Calculated properties

Formula & Symmetry & Method & Remark & Electron-phonon resistivity ρ$_{e}$-ph at T = 295 K [uOhm cm] & Electron-phonon resistivity ρ$_{e}$-ph at T = 373 K [uOhm cm] \\
\hline
Au$_{2}$TiAl & No. 225 & RPBE + Boltzmann transport & the same calculation in r2SCAN missed its lab check; the phonons aren't converged; the lattice has imaginary phonons at 295 K in one or more functionals & 51.5 & 65.0 \\